Simulation summary

| compound | symmetry | case | theory | remark | result |
|---|---|---|---|---|---|
| Si32P4O74 model of phosphosilicate glass with one phosphorus atom per eight silicon atoms | - | reaction Si-O + CH3OH → Si-OCH3 + H-O of one molecule with one Si-O bond, one 1.63 Å bond screened for low saddle-point and product energies, nearest neighbours 4 O for the attacked Si and 2 Si for the leaving O, whose bond angle is 126° | PBE0-D3(BJ) on r2SCAN+rVV10 geometries | barely checked against measurements; the glass is a bond-switching model; probably about 0.2 eV too low, to judge by coupled cluster on molecules | TS energy (relative to the isolated molecule and bare glass) 0.30 eV; reaction barrier measured from the molecule's most stable state beside the bond 0.72 eV |
| 4H-SiC | P63mc | Cl on C's site next to vanadium (V, which isn't a vacancy) on Si's site, 4H polytype, charge +3, spin 1/2, on the quasi-cubic site of C and the quasi-cubic site of Si, about Cs symmetry, nucleus: Si with 4 C at 1.85 to 1.94 Å and 1 V at 2.62 Å, 2.62 Å from the atom with the most spin, mean of 2 alike | r2SCAN on HSE06 geometries | the isotropic part lacks core polarization | ²⁹Si Fermi contact term -25.3 MHz; ²⁹Si anisotropic hyperfine parameter b (with A∥ = a + 2b) -1.14 MHz |
| trisilylamine adsorbed on bare GaN(10-10) | - | coverage 1.01 per nm², reacted: split into Si3NH7 (on N) and 2 × H (on Ga), 2 Si-H bonds opened | RPBE-D3//r2SCAN+rVV10 | not checked against measurements; other products may be lower | reaction energy for chemisorption from the gas, with reaction at the surface (negative = exothermic) -4.65 eV |
| Si(001)-2×1, clean, simulated with four surface dimers per cell | - | neutral S atom on Si's site, lateral cell area of 1.18 nm² | rev-vdW-DF2//r2SCAN+rVV10 | r2SCAN+rVV10 missed its lab check; includes a rearrangement of the surface | ΔE_seg (L9 → L4, trough site between dimer rows), <0 favourable -0.22 eV; ΔE_seg (L9 → L4, sub-dimer-row site), <0 favourable -1.50 eV |
| interstitial oxygen near the interface between amorphous HfO2 and the underlying amorphous SiO2 | - | 1.0 Å into amorphous HfO2 from interface 2, bonded to 2 Hf + 1 O at charge +2 and to 2 Hf + 1 Si at charge -2 | r²SCAN | one site in one model; one charge is only metastable; the glass itself may hold the carrier; the defect moves or rebonds away from this site; the same calculation in HSE06 missed its lab check | defect level (+1/0) above EV of a-HfO2 -0.12 eV |
| bilayer of GaSe-type GaInS2 (S-Ga-In-S from the bottom) in AbbA BccB stacking | - | stacking written from the bottom layer up, anion sites capitalized | r2SCAN+rVV10 | - | vertical distance between the nearest atomic planes of adjacent layers 3.088 Å; interlayer shear frequency ωS in the rigid-layer model 15.7 cm⁻¹; LB mode frequency (rigid-layer approximation) 27.9 cm⁻¹ |
| alpha-quartz SiO2 | - | fluorine in an interstitial position (F_{i}), spin magnetic moments of 1 and 0 μB in charge states 0 and -1, respectively | DD-r2SCAN | such values missed their lab check | vertical emission energy for radiative electron capture at charge state 0 4.01 eV; E_abs for electron photoemission to the conduction band from q = -1 (vertical) 8.62 eV; vertical photoluminescence energy for hole capture at charge -1 1.96 eV; vertical hole photoionization energy of the defect in charge state 0 6.57 eV |
| a Si dangling bond (backed by two Si and one O) near the interface of Al2O3 on Si(001) | - | 0.6 Å into the Si from interface 1, the upper (001) face of Si against Al2O3, total charge 0, reaction: Si• + H2S → Si-SH + H | r²SCAN | one path at one site in one model; the bonds that change differ from those named; the released atom ends up bonded, not free; only one step of a longer route, starting from an intermediate; not checked against measurements | reverse energy barrier 0.24 eV |
| (2×1)-reconstructed Ge(100) surface with each dimer atom capped by a single H | - | etch step (*Ge)2(*GeH)Ge(NH2) + HCl(g) → (*Ge)2GeCl(NH2) + *GeH2 (HCl breaking the Ge-Ge dimer bond), 1.28 nm² slab model | rev-vdW-DF2//r2SCAN+rVV10 | r2SCAN+rVV10 missed its lab check on barriers; a higher saddle may lie on the way; a proton is already shared or passed in the adsorbed state | activation barrier relative to the adsorbed reactants 1.69 eV |
| rutile SnO2 | P42/mnm | Hf on Sn's site next to a vacancy of Sn, in the lowest form on its migration path | GGA-PBEsol | depends on the cell's size; not checked against measurements | minimum eigenvalue of the elastic dipole tensor P(q = -4), electron chemical potential at the VBM (positive for a defect that expands the host) 12.0 eV; middle principal elastic dipole moment at charge -4, Fermi level at VBM (sign convention: positive expands the crystal) 15.5 eV; highest principal component of the elastic dipole tensor, P_max (charge state -4, Fermi level at the valence band maximum, positive for expansion of the host) 16.7 eV |
| uncovered (0001) face of cobalt | - | F atom (in F4W; bonded to W, and to Co of the surface; one of 2 alike) of the adsorbed product of the step WF5* → WF4* + F* (earlier: WF6 dissociates at its bond to F), adsorption density 1.19 nm⁻² | RPBE ΔSCF on r2SCAN+rVV10 geometries | its lab check passed, but had no case like this; the product may have lower forms | BE(F 1s) relative to the Fermi edge with single-line experimental calibration 684.61 eV |
| reaction Ru(EtCp)(dmpd)* → Ru(dmpd)* + (EtCp)* on Ru(10-15) precovered with 5.9 O per nm² | - | 1.69 nm² cell, dmpd: 2,4-dimethylpentadienyl | optB88-vdW//rev-vdW-DF2 | the same calculation in rev-vdW-DF2 missed its lab check on clean surfaces' barriers; the layer rearranges into a higher form than its reference, and a lower one may exist; the barrier may be far too high, as the path may not begin at the reactant's lowest pose; the search may have missed a lower arrangement of the layer | activation barrier relative to the adsorbed reactant 2.35 eV |
| polar orthorhombic (Pca21) ZrO2 with Ga on 6.25% of the cation sites and compensating vacancies on 1.56% of the O sites | - | clamped to the polar phase's (001) plane at -3% biaxial strain, in its own lowest orientation, one quasi-random Zr30Ga2O63 cell | r2SCAN+rVV10 | not checked against measurements | smallest of the three pseudocubic lattice parameters 4.899 Å; median of the three pseudocubic lattice parameters 5.103 Å; largest of the three pseudocubic cell lengths 5.320 Å |
| amorphous In-Ga-Zn oxide (In:Ga:Zn = 1:2:1) | - | Zn atom (neighbours O at 1.90, 2.00, 2.01 and 2.08 Å; nearest metal Ga at 2.79 Å; 2.09 Å from the defect) at an O vacancy (charge +2; the missing O was bonded to 1 In and 2 Zn; nearest metals Zn at 2.0 Å, In at 2.0 Å, Zn at 2.1 Å, Ga at 3.5 Å and In at 3.7 Å) | r²SCAN | such values missed their lab check; a learned potential made the glass; includes a lasting rearrangement of the glass | electric quadrupole interaction constant C_Q(⁶⁷Zn) 22.0 MHz; quadrupolar asymmetry 0.77 |
| polar orthorhombic (Pca21) ZrO2 with N on 3.12% of the anion sites and compensating vacancies on 1.56% of the O sites | - | (001) film at +2% biaxial strain, Zr32O61N2 cell, uniform polarization reversal with the polar and spacer layers swapping roles | r2SCAN+rVV10 | this method missed its lab check; the path passes a structure below both polar states; real films switch at far lower fields | intrinsic coercive field for forward switching, from the steepest slope of the energy path 21.0 MV/cm; backward intrinsic coercive field (maximum-slope estimate from the switching path) 20.8 MV/cm |
| Sr-Mo co-doped m-HfO2 (P21/c), 6.25 cat% Sr and 6.25 cat% Mo | - | zero stress, one Hf28Sr2Mo2O64 special quasirandom structure (SQS) | r2SCAN+rVV10 | not checked against measurements | average high-frequency dielectric constant ε∞ 4.82 |
| Si(111) with a single hydrogen atom chemisorbed on each first-layer silicon atom | - | etch step (*Si)3Si(CH3) + HF(g) → (*Si)2SiF(CH3) + *SiH (HF breaking the Si-Si back bond), 1.15 nm² slab model | r2SCAN+rVV10 | not checked against measurements | binding energy of the reactant to the surface (negative if bound) -0.17 eV; energy of reaction (infinitely separated reactants to product) -0.21 eV |
| CH3CH2OH(a) → CH3CH2O(a) + H(a) on the Ir(111) surface with a preadsorbed chlorine density of 7.8 atoms/nm² | - | lateral cell area: 1.03 nm² | RPBE//rev-vdW-DF2 | not checked against measurements; the layer rearranges into a higher form than its reference, and a lower one may exist; the search may have missed a lower arrangement of the layer | ΔE_rxn (species adsorbed separately) 1.04 eV |
| fluorinated (001) surface of monoclinic HfO2 with a bridging F coverage of 7.6 nm⁻² | - | F atom (bonded to Mo, and to Hf of the surface; one of 3 alike) of intact adsorbed MoF6, adsorption density 0.95 nm⁻² | PBEsol ΔSCF on r2SCAN+rVV10 geometries | not checked against measurements; one of several forms of this termination; the surface is metastable, as it has a lower form; partly dissociated, with a bond stretched by over 18%; at best metastable, as a reacted form is lower | F 1s binding energy shift relative to F bonded to Mo in gas-phase MoF6 -2.10 eV |
| gas-phase dissociative electron attachment e⁻ + VHEt3 → VEt3 + H⁻ | - | - | ωB97M-V//ωB97X-D3(BJ) | not checked against measurements | 0 K thermochemical threshold energy 1.35 eV |
| amorphous 4:1:1 indium-gallium-zinc oxide | - | O atom (bonded to 2 In, 1 Ga and 1 Zn; 3.57 Å from the defect) at an O vacancy (charge +2; the missing O was bonded to 2 In, 1 Ga and 1 Zn; nearest metals Zn at 2.2 Å, Ga at 2.3 Å, In at 2.5 Å, In at 2.5 Å and Ga at 3.2 Å) | r²SCAN | such values missed their lab check; a learned potential made the glass; includes a lasting rearrangement of the glass | electric quadrupole coupling constant C_Q of the O-17 nucleus 2.91 MHz; quadrupolar asymmetry 0.10 |
| reactant complex of the gas-phase oxidative addition IrCp + CH3CH2I → Ir(C2H5)CpI | - | triplet multiplicity | PBE0-D3(BJ)//ωB97X-D3(BJ) | not checked against measurements; strong spin-orbit coupling is left out | ΔH_298 with respect to the isolated reactants -155.0 kJ/mol |
| wurtzite AlN | P63mc | Zn on Al's site next to interstitial H, charge -1, spin 1/2, about Cs symmetry, nucleus: Al with 4 N at 1.87 to 1.90 Å, 4.0 Å from the atom with the most spin | r2SCAN on HSE06 geometries | this charge is never the stable one | quadrupole coupling constant CQ(²⁷Al) 1.93 MHz; Voronoi spin population of the atom 0.011 electrons |
| V_Ge near the interface of SiO2 on strain-relaxed Si0.25Ge0.75(001) | - | 6.1 Å from interface 2 on the Si0.25Ge0.75 side, at a site with 3 Ge and 1 Si nearest neighbours | r²SCAN | one site in one model; the same calculation in HSE06 missed its lab check | trap energy ET − EV for the 0/-1 transition, with respect to the Si0.25Ge0.75 valence band 0.01 eV |